Sc$_2$SnO$_4$ in P2$_1$/c, no. 14 | r2SCAN+rVV10 | density 4.66 g/cm^3 | decomposition energy (negative if stable) 55 meV per atom | cohesive energy per atom 6.49 eV/atom
Mo$_2$S$_5$ in P1, no. 1 | r2SCAN+rVV10 | density 4.20 g/cm^3 | decomposition energy (negative if stable) 9 meV per atom | cohesive energy per atom 4.75 eV/atom
Ta$_7$Si in P4/mmm, no. 123 | r²SCAN | density 15.40 g/cm^3 | decomposition energy (negative if stable) 29 meV per atom | cohesive energy per atom 7.76 eV/atom | electronic density of states at the Fermi level N(E$_F$) 0.81 per eV per atom
Ni$_2$NbSn in Cmcm, no. 63, no spin | r²SCAN | density 8.95 g/cm^3 | cohesive energy per atom 4.92 eV/atom | electronic density of states at the Fermi level N(E$_F$) 0.51 per eV per atom [experiment: Ni2NbSn (AlCu2Mn type, Fm-3m): density 9.34 g/cm³ (powder, X-ray density)]
PdHf$_2$O$_6$ in P2$_1$2$_1$2$_1$, no. 19 | r²SCAN | density 8.71 g/cm^3 | decomposition energy (negative if stable) 55 meV per atom | cohesive energy per atom 6.39 eV/atom
Sr2IrO3 in Immm | r²SCAN | density 7.59 g/cm^3 | decomposition energy (negative if stable) 97 meV per atom | cohesive energy per atom 5.40 eV/atom | electronic density of states at the Fermi level N(E$_F$) 0.25 per eV per atom
Mo$_2$Te$_3$ in P$\bar{1}$, no. 2 | r2SCAN+rVV10 | density 7.52 g/cm^3 | decomposition energy (negative if stable) 45 meV per atom | cohesive energy per atom 4.15 eV/atom | electronic density of states at the Fermi level N(E$_F$) 0.39 per eV per atom
Co2AlGe in Fm-3m | r²SCAN | density 7.85 g/cm^3 | decomposition energy (negative if stable) 56 meV per atom | cohesive energy per atom 4.50 eV/atom | electronic density of states at the Fermi level N(E$_F$) 0.27 per eV per atom
Ti2NbAl2 in P21/m | r²SCAN | density 4.89 g/cm^3 | decomposition energy (negative if stable) 21 meV per atom | cohesive energy per atom 4.98 eV/atom | electronic density of states at the Fermi level N(E$_F$) 0.47 per eV per atom
HfRu$_2$Te$_6$ in Pnma, no. 62 | r2SCAN+rVV10 | density 8.59 g/cm^3 | decomposition energy (negative if stable) 119 meV per atom | cohesive energy per atom 4.38 eV/atom | electronic density of states at the Fermi level N(E$_F$) 0.19 per eV per atom
Sc$_4$BN$_5$ in Cmcm, no. 63 | r²SCAN | density 3.95 g/cm^3 | decomposition energy (negative if stable) 244 meV per atom | cohesive energy per atom 6.40 eV/atom
YMgCuAs$_2$ in P3m1, no. 156 | r2SCAN+rVV10 | density 5.33 g/cm^3 | decomposition energy (negative if stable) 22 meV per atom | cohesive energy per atom 4.26 eV/atom
ZnAl2SnO6 in Cm | r2SCAN+rVV10 | density 5.42 g/cm^3 | decomposition energy (negative if stable) 64 meV per atom | cohesive energy per atom 5.56 eV/atom
Mg2Fe3SbO9 in P63/mcm | r2SCAN+U | density 4.83 g/cm^3 | decomposition energy (negative if stable) 49 meV per atom
LaSbTe3 in P21/m | r2SCAN+rVV10 | density 6.56 g/cm^3 | decomposition energy (negative if stable) 37 meV per atom | cohesive energy per atom 3.90 eV/atom | electronic density of states at the Fermi level N(E$_F$) 0.21 per eV per atom
Cu$_2$Au$_4$O$_3$ in P$\bar{3}$m1, no. 164 | r²SCAN | density 13.24 g/cm^3 | decomposition energy (negative if stable) 35 meV per atom | cohesive energy per atom 3.69 eV/atom | electronic density of states at the Fermi level N(E$_F$) 0.24 per eV per atom